Simulation summary

Formula, Symmetry, Case, Theory, Remark, Result
tetragonal Au5Sc4Ca, P4/mmm, -, DFT-r2SCAN, -, cell volume per atom 20.1 Å³/atom
hexagonal AlScCO, P63mc, -, Slack's formula on r2SCAN's elastic constants, -, Slack-model lattice thermal conductivity κL at 300 K 54.58 W/m·K
tetragonal MgAg2GeSe4, I-4, -, "AMSET without the carriers' screening of phonons (r2SCAN's bands fitted to HSE06's, with spin-orbit coupling)", -, "POP share of the total hole scattering rate at 300 K (pure crystal) 84 %; p-type power factor anisotropy at 300 K (AMSET, best-axis peak over worst-axis value at the same doping) 1.2; maximum p-type power factor along the best axis at 300 K from AMSET 5.0 μW/(cm K²); σ (p = 10¹⁹ cm⁻³, 300 K, AMSET) 30 S/cm; AMSET carrier mobility at a p-type doping level of 10¹⁹ cm⁻³ and T = 300 K 19 cm²/(V s)"
weberite-type TaLa3O7, -, -, r2SCANh, without LO-TO splitting, highest optical phonon frequency at Γ 855 cm⁻¹
monoclinic NiNb2Si2, C2/m, "(31-1) facet, treated as non-magnetic", DFT-r2SCAN, -, surface energy σ 2.25 J m⁻²
PrRu3B2, P6/mmm, -, "phonons alone in PBEsol, at 300 K", -, electron mean free path at 300 K 4.0 nm
orthorhombic WTlSbO6, Ima2, -, DFT-r2SCAN, -, E_f -1.83 eV/atom
K2V3O8, P4bm, -, DFT-r2SCAN, -, maximum longitudinal piezoelectric stress coefficient 0.59 C/m2; hydrostatic charge constant (dh) 11.4 pC/N; minimum principal piezoelectric strain coefficient for a field along the polar axis -0.82 pC/N
orthorhombic Sr2Si, Pnma, -, DFT-HSE06, -, computed E_gap 0.79 eV
trigonal HfFeI6, P-31c, -, r2SCAN+rVV10, the magnetic order is undecided, net magnetic moment μ 0.00 μB per atom
L11 PtCu, R-3m, -, "the bands' velocities (r2SCAN, with PBEsol's spin-orbit correction)", -, unscreened plasma frequency ωp from the r²SCAN functional 6.47 eV
monoclinic Cd3Te2S, Cc, temperature: 300, "derived from AMSET without the carriers' screening of phonons (r2SCAN's bands fitted to HSE06's, with spin-orbit coupling), and from the phonons' Boltzmann equation (r2SCAN)", -, n-type zT_max at 600 K with κ_lat extrapolated from 300 K 0.133